Calculations on CN adlayer on the Si-terminated MoSi2(112) surface (tetragonal phase) (surface cell area 1.24 nm²) with rev-vdW-DF2 (remark: the surface itself rearranges) yield an eΦ at an adsorbate coverage of 8.1 per nm² of 7.57 eV, a mean Bader partial charge summed over each adsorbate, at 8.1 adsorbates per square nanometer of -1.25 e, an eΦ at an adsorbate coverage of 9.7 per nm² of 7.70 eV and a mean Bader partial charge summed over each adsorbate, at 9.7 adsorbates per square nanometer of -1.17 e.

Calculations on an In atom (bonded to 6 O at 2.05 to 2.30 Å) in a-InGaZnO4 model prepared by cooling at 3 K/ps (sample 4, generated by quenching, no defect introduced) with r²SCAN with semicore states (remark: such values missed their lab check, which had only other elements; a learned potential made the glass) yield a nuclear quadrupole interaction constant C_Q(¹¹⁵In) of -116 MHz.

With optB88-vdW//rev-vdW-DF2, we obtain for Al(CH3)I2* → Al(CH3)I* + I* on Al/Sc-terminated Al3Sc(111) (remark: this method puts whole depositions too far uphill) a reaction energy with each species adsorbed separately of -0.14 eV.

With rev-vdW-DF2, we obtain for AlCl* + * → Al* + Cl* on Ni(111), with * a surface site (remark: this method missed its lab check) an energy barrier for the surface reaction from the adsorbed initial state of 0.85 eV and an energy of the activated complex relative to the reactant in the gas phase of -2.09 eV.

With r²SCAN-D4//ωB97X-D3(BJ), we obtain for the gas-phase EI fragmentation pathway BiBr2 + e⁻ → BiBr + Br⁺ + 2e⁻ (remark: not checked against measurements) a 0 K thermochemical limit for the reaction of 14.17 eV.

With PBE0-D3(BJ)/SMD//B3LYP-D4, we obtain for the aqueous cleavage of the Si-N bond of SiF3-N(SiH3)2 (a cluster model of silicon nitride) by HO2⁻ (keeping its O-O bond) (associative pathway, 3 additional explicit waters, etchant concentration 1 mol/L) (remark: this method missed its lab check) a ΔG(TS4) vs. separated reactants (Si–N cleavage, 25 °C) of -33.6 kJ/mol and a Gibbs free energy change from the separated reactants to the product complex at 25 °C of -72.2 kJ/mol.

With r²SCAN+rVV10, we obtain for a free-standing (112) slab of tetragonal (P42/nmc) Hf0.5Zr0.5O2 with 8 cation layers (indexed on a 3.6 × 3.6 × 5.2 Å cell, Hf and Zr in alternate planes, with 1 × (3 O replaced by 2 N) on each face per 37 Å² cell) (remark: not checked against measurements; it may have no barrier to the lower form; only metastable) a mean Bader charge of the cations in cation layer 7 from the higher-vacuum-level face of 2.58 e and a mean Bader charge of the cations in cation layer 8 from the higher-vacuum-level face of 2.44 e.

Calculations on the reaction P(CH3)2* → PCH3* + CH3* on Al-terminated θ-CuAl2(001) with harmonic transition-state theory on RPBE//rev-vdW-DF2 yield a log10(kf/s⁻¹) at 200 °C of -2.0, a log10(kf/s⁻¹) at 300 °C of 0.7, a log10(kf/s⁻¹) at 400 °C of 2.6 and a log10 of the site-normalized backward rate constant in s⁻¹ at unit coverages, 300 °C of -4.9.

Calculations on SiF2CH3 surface species on a NiSi2(111) slab with silicon termination with optB88-vdW//rev-vdW-DF2 (remark: the same calculation in rev-vdW-DF2 missed its lab check) yield a ΔE_form (ref. CH4(g), SiH4(g), HF(g), H2(g)) of -3.18 eV.

Calculations on a surface O atom (bonded to Al, and to Si of the adsorbate; accepting an H bond from O; 0.4 Å below the adsorbate-free surface's top heavy atom) beside reacted SiMeCl3 (split into CH3Cl2Si (on O) and Cl (with no bond to the surface)) on Al2O3 (amorphous, 7.2 surface OH per nm²) (coverage = 0.90/nm2) with r²SCAN on r²SCAN+rVV10 geometries (remark: one small patch, and a learned potential made the glass; the surface is metastable, as it has a lower form; other products may be lower) yield a ground-state QTAIM charge of O of -1.61 e and a QTAIM charge of O in the presence of the core hole, including the hole's charge of -0.91 e.

With optB88-vdW//PBE0-D3(BJ), we obtain for the gas-phase reaction Al(CH3CH(CH2)CH3)2(iPr-amd) → AlH(CH3CH(CH2)CH3)(iPr-amd) + CH3C(CH2)CH3 (iPr-amd: N,N'-diisopropylacetamidinate) (remark: the same calculation in ωB97M-V missed its lab check) a heat of reaction, ΔH, at 298 K of 97.2 kJ/mol.

Calculations on the etch step *W + *Cl → WCl(g) (the W is an adatom, and takes Cl from the terrace) on W(110) whose terrace holds 0.9 Cl atoms per nm² (1.13 nm² surface cell) with transition-state theory on RPBE//r²SCAN+rVV10 (remark: not checked against measurements; a higher saddle may lie on the way; the products lie above the transition state) yield a log10(k/s⁻¹) for barrier crossing at 25 °C of 5.0, a log10(k/s⁻¹) for barrier crossing at 250 °C of 8.5 and a log10(k/s⁻¹) for barrier crossing at 600 °C of 10.4.

With r²SCAN on r²SCAN+rVV10 geometries, we obtain for a Hf atom (bonded to 4 Cl, and to 2 O of the surface) of intact adsorbed HfCl4 on amorphous SiO2 with 4.1 OH per nm² (coverage 0.69 per nm²) (remark: one small patch, and a learned potential made the glass; the surface is metastable, as it has a lower form) a ground-state QTAIM charge of Hf of 2.44 e, a QTAIM charge of Hf in the presence of the core hole, including the hole's charge of 2.46 e and a Bader electrons gained by the adsorbate upon core-hole creation (overestimates the charge transfer) of 0.17.

Calculations on MgO (magnesia) (Fm-3m) (fully relaxed (110)[001] shear deformation) with DFT-r2SCAN yield a shear stress based on instantaneous area at a shear strain γ of 1.4% of 2.23 GPa, a shear stress based on instantaneous area at a shear strain γ of 3.5% of 5.57 GPa, a shear stress based on instantaneous area at a shear strain γ of 7% of 11.1 GPa, a shear stress based on instantaneous area at a shear strain γ of 10.5% of 16.7 GPa, a shear stress based on instantaneous area at a shear strain γ of 14% of 22.1 GPa and a shear stress based on instantaneous area at a shear strain γ of 17.5% of 27.5 GPa.

With r²SCAN+rVV10//rev-vdW-DF2, we obtain for the decomposition of SiBr2CH3* into CH3* + SiBr2* on the Si-terminated (021) facet of TiSi2 in the C49 structure (cell axes a < c < b) (remark: the same calculation in rev-vdW-DF2 missed its lab check; a lower path, on which other bonds change too, may exist) an energy barrier for the surface reaction from the adsorbed initial state of 1.61 eV.

With r²SCAN + transition-state theory with r²SCAN vibrations, we obtain for CaSi (calcium monosilicide) (Cmcm) (off-stoichiometric, +0.2 at.% Ca) (remark: this method missed its lab check on diffusion in compounds; uses lower magnetic states in which it wasn't relaxed; a lower path may exist) an Ea(Df.u., ∥ c, 300 °C) for net transport of whole formula units, non-tracer of 1.46 eV, a common logarithm of the c-axis net-transport diffusivity (not the tracer value) of whole formula units in cm²/s at 100 °C of -27.3, a common logarithm of the c-axis net-transport diffusivity (not the tracer value) of whole formula units in cm²/s at 300 °C of -19.6, a common logarithm of the c-axis net-transport diffusivity (not the tracer value) of whole formula units in cm²/s at 400 °C of -17.8, a pre-exponential factor of the net-transport (non-tracer) diffusion coefficient of whole formula units along the c axis of 2e-07 cm²/s and a pressure-derived activation volume Va of the formula-unit mass-transport diffusivity (non-tracer), along [001] of -0.77 atomic volumes.

With r²SCAN+rVV10 with spin–orbit coupling, we obtain for Si on S's site in free-standing monolayer 1T-HfS2 (remark: such values missed their lab check) a (2+/0) CTL above the VBM of 1.06 eV, a (2+/0) CTL below the CBM of 0.50 eV and a vacuum-aligned ε(+2/0) of -5.58 eV.

With B2GP-PLYP-D3(BJ)//ωB97X-D3(BJ), we obtain for the gas-phase dissociative ionization e⁻ + SiMe2(SiH3) → SiMe(SiH3)⁺ + CH3 + 2 e⁻ (remark: not checked against measurements) a 0 K thermochemical limit for the reaction of 10.40 eV.

Calculations on wz-GaN:Mg,Hf with 16.7% Mg and 16.7% Hf as percentages of all cation sites (stress-free, one Ga32Mg8Hf8N48 SQS, homogeneous ferroelectric reversal along the path through the layered-hexagonal nonpolar reference) with HSE06 on r²SCAN+rVV10 geometries (remark: not checked against measurements) yield a transition-state energy for polarization switching, relative to the initial polar state of 235.8 meV per formula unit.

Calculations on the oxygen vacancy complexed with fluorine in the vicinity of the interface of amorphous Al2O3 with bixbyite-type In2O3(001) (at a depth of 4.7 Å from interface 1 in bixbyite In2O3) with DFT-HSE06 (remark: one site in one model) yield a total spin moment in charge state +1 of 0.00 μ_B, a shortest interatomic distance from the F atom to a bonded neighbour, In, charge state +1 of 2.254 angstrom and an IAO charge on the fluorine atom (q = +1) of -0.50 e.

Calculations on H_i near the interface of Al0.25Ga0.75N grown pseudomorphically on GaN(0001) (2.5 Å into the Al0.25Ga0.75N from interface 1, the Ga face, (0001), of GaN against Al0.25Ga0.75N, bonded to 1 N at charge +1, bonded to 3 Ga at charge -1) with DFT-HSE06 (remark: one site in one model; this method missed its lab check) yield an effective correlation energy U for defect charge q = 0 of -1.66 eV.

With PBE0-D3(BJ)//ωB97X-D3(BJ), we obtain for the gas-phase dissociative electron attachment e⁻ + TiMeF2 → TiF2⁻ + CH3 (remark: not checked against measurements) a 0 K thermochemical limit for the reaction of 1.87 eV.

Calculations on 5-atom Ir cluster on the Cu(111) surface (no chemical reaction with the support) with DFT-PBEsol (remark: the same calculation in r2SCAN+rVV10 missed its lab check; a larger cell may hold a lower, longer shape) yield an energy of the heaped or upright form less the flat-lying form of 0.69 eV.

Calculations on the reaction Ru(dmpd)2* → Ru(dmpd)* + dmpd* on Ru(0001) (dmpd: 2,4-dimethylpentadienyl) with harmonic transition-state theory on RPBE//rev-vdW-DF2 (remark: the saddle is mainly another motion than the bond's breaking; further bonds break past the saddle; the reactant is unbound in this method, so this means little) yield a log10(kf/s⁻¹) at 200 °C of 2.3, a log10(kf/s⁻¹) at 300 °C of 4.2 and a log10(kf/s⁻¹) at 400 °C of 5.6.